{"compound": "Sc3Ga", "system": "(10-10)-oriented slab, ≈11 Å thick, Sc → Fe substitution at the outermost Sc sites", "method": "PBEsol", "density of states within about 0.2 eV of the Fermi energy [states/eV per atom]": 1.161, "spin polarization near the Fermi level [%]": -7.13, "maximum spin magnetic moment on a single atom [Bohr magnetons]": 2.576}
{"compound": "TaMoSi2C4", "space_group": "P3m1", "method": "r²SCAN+SOC", "density of states within about 0.2 eV of the Fermi energy [states/eV per atom]": 0.398}
{"compound": "Zr4C2TeSe", "space_group": "P-6m2", "method": "r²SCAN", "density of states within about 0.2 eV of the Fermi energy [states/eV per atom]": 0.216}
{"compound": "FePt4Ni3", "space_group": "I4/mmm", "method": "PBEsol", "density of states within about 0.2 eV of the Fermi energy [states/eV per atom]": 1.049, "spin polarization near the Fermi level [%]": -40.39, "Hill shear modulus [GPa]": 109.1, "E_Hill [GPa]": 285.6, "c11 [GPa]": 365.4, "c12 [GPa]": 204.3}
{"compound": "Y2ScRh3", "system": "(010)-oriented slab, ≈14-Å-thick layer, film plane {110} in the underlying cubic frame, outermost Rh exchanged for Ir", "method": "PBEsol", "density of states within about 0.2 eV of the Fermi energy [states/eV per atom]": 0.551}
{"compound": "La2Sc3(11-20) slab", "space_group": "R-3m", "system": "5.1 Å thick film", "method": "HSEsol", "density of states within about 0.2 eV of the Fermi energy [states/eV per atom]": 1.136}
{"compound": "YTaGe", "space_group": "P4/nmm", "method": "HSE06", "density of states within about 0.2 eV of the Fermi energy [states/eV per atom]": 0.839}
{"compound": "Co2GaAl", "system": "(110)-oriented slab, ≈8 Å thick, Al → In substitution at the outermost Al sites", "method": "r²SCAN", "remark": "doubtful", "density of states within about 0.2 eV of the Fermi energy [states/eV per atom]": 0.611}
{"compound": "Hf2In5", "system": "(100)-oriented slab, ≈10 Å thick, In → Mg substitution at the outermost In sites", "method": "HSE12", "density of states within about 0.2 eV of the Fermi energy [states/eV per atom]": 0.670}
{"compound": "CaY2As2(100) slab", "space_group": "P4/mbm", "system": "11.6 Å thick film", "method": "optB88-vdW", "density of states within about 0.2 eV of the Fermi energy [states/eV per atom]": 0.455}
{"compound": "LaYRuCu", "space_group": "F-43m", "method": "HSE06", "density of states within about 0.2 eV of the Fermi energy [states/eV per atom]": 0.538, "mean Fermi velocity ⟨v_F⟩ [10⁵ m/s]": 5.628}
{"compound": "D022 VPt3(100) slab", "system": "7.7 Å thick film", "method": "LDA", "density of states within about 0.2 eV of the Fermi energy [states/eV per atom]": 1.228, "spin polarization near the Fermi level [%]": 0.95, "maximum spin magnetic moment on a single atom [Bohr magnetons]": 0.312}
{"compound": "PdPtGe(100) slab", "space_group": "I-4m2", "system": "4.0 Å thick film", "method": "rVV10", "remark": "doubtful", "density of states within about 0.2 eV of the Fermi energy [states/eV per atom]": 0.480}
{"compound": "Ni4Cu3Zn(100) slab", "space_group": "I4/mmm", "system": "9.9 Å thick film", "method": "SOGGA", "remark": "doubtful", "density of states within about 0.2 eV of the Fermi energy [states/eV per atom]": 1.452}
{"compound": "FePtCu2", "space_group": "I-4m2", "system": "(100) surface, 5.5 Å film", "method": "r²SCAN+rVV10", "density of states within about 0.2 eV of the Fermi energy [states/eV per atom]": 0.648, "spin polarization near the Fermi level [%]": -45.22, "maximum spin magnetic moment on a single atom [Bohr magnetons]": 3.474}
{"compound": "YIr2P2", "space_group": "P4/nmm", "system": "(100) surface, 6.1 Å film", "method": "TASK", "density of states within about 0.2 eV of the Fermi energy [states/eV per atom]": 0.425}
{"compound": "NbWMoSe6", "space_group": "Cm", "system": "isolated sheet, 1-layer", "method": "optB88-vdW", "density of states within about 0.2 eV of the Fermi energy [states/eV per atom]": 0.512}
{"compound": "CrIr", "space_group": "P4/mmm", "method": "WC", "density of states within about 0.2 eV of the Fermi energy [states/eV per atom]": 0.932, "mean Fermi velocity ⟨v_F⟩ [10⁵ m/s]": 4.254}
{"compound": "Mg3La2Zn3", "space_group": "R3m", "system": "(11-20) surface, 5.0 Å film", "method": "WC", "remark": "doubtful", "density of states within about 0.2 eV of the Fermi energy [states/eV per atom]": 0.786}
{"compound": "Fe2PdAl2B2(100) slab", "space_group": "Cmmm", "system": "5.8 Å thick film", "method": "PBEsol", "density of states within about 0.2 eV of the Fermi energy [states/eV per atom]": 0.632, "spin polarization near the Fermi level [%]": -14.62, "maximum spin magnetic moment on a single atom [Bohr magnetons]": 1.012}
{"compound": "Hf2CoNi6", "space_group": "C2/m", "system": "(001) surface, 17.8 Å film", "method": "HISS", "density of states within about 0.2 eV of the Fermi energy [states/eV per atom]": 0.314, "spin polarization near the Fermi level [%]": 10.66, "maximum spin magnetic moment on a single atom [Bohr magnetons]": 1.967}
{"compound": "Co2Ni", "space_group": "I41/amd", "system": "(001) surface, 10.3 Å film", "method": "r²SCAN", "density of states within about 0.2 eV of the Fermi energy [states/eV per atom]": 0.823, "maximum spin magnetic moment on a single atom [Bohr magnetons]": 2.009}
{"compound": "ErSnGe(001) slab", "space_group": "Cmcm", "system": "4.0 Å thick film", "method": "PBEsol", "density of states within about 0.2 eV of the Fermi energy [states/eV per atom]": 2.550, "spin polarization near the Fermi level [%]": -87.99, "maximum spin magnetic moment on a single atom [Bohr magnetons]": 2.476}
{"compound": "Ta4Rh5", "system": "(100)-oriented slab, approx. thickness: 8 Å, orientation: {110} (parent cubic basis)", "method": "PBEsol", "density of states within about 0.2 eV of the Fermi energy [states/eV per atom]": 0.862}
{"compound": "CaNiIn2", "space_group": "Cmcm", "system": "(001) surface, 3.8 Å film", "method": "PBEsol", "density of states within about 0.2 eV of the Fermi energy [states/eV per atom]": 1.127}
{"compound": "V3Se4", "space_group": "P63/m", "system": "(0001) surface, 8.3 Å film", "method": "PBEsol", "density of states within about 0.2 eV of the Fermi energy [states/eV per atom]": 0.733, "spin polarization near the Fermi level [%]": 27.57, "maximum spin magnetic moment on a single atom [Bohr magnetons]": 1.198}
{"compound": "SrRhCoSi2", "space_group": "I-4m2", "system": "(100) surface, 8.0 Å film", "method": "BLYP", "density of states within about 0.2 eV of the Fermi energy [states/eV per atom]": 0.536}
{"compound": "GdFe2B2(100) slab", "space_group": "I4/mmm", "system": "5.4 Å thick film", "method": "PBEsol", "density of states within about 0.2 eV of the Fermi energy [states/eV per atom]": 0.755, "spin polarization near the Fermi level [%]": -36.74, "maximum spin magnetic moment on a single atom [Bohr magnetons]": 6.917}
{"compound": "Hf2CuZn6", "space_group": "P-3m1", "system": "(0001) surface, 11.1 Å film", "method": "r²SCAN", "density of states within about 0.2 eV of the Fermi energy [states/eV per atom]": 0.801}
{"compound": "ScGaAl", "system": "(001)-oriented slab, thickness: approx. 8 Å, indexing: ordered cell, substitution: Cd for outermost Ga", "method": "mBEEF", "density of states within about 0.2 eV of the Fermi energy [states/eV per atom]": 0.754}
{"compound": "TiIn2(100) slab", "space_group": "Cmmm", "system": "6.3 Å thick film", "method": "PBEsol", "density of states within about 0.2 eV of the Fermi energy [states/eV per atom]": 0.924}
{"compound": "Y5SbBi4(100) slab", "space_group": "Immm", "system": "6.6 Å thick film", "method": "r²SCAN", "density of states within about 0.2 eV of the Fermi energy [states/eV per atom]": 0.392}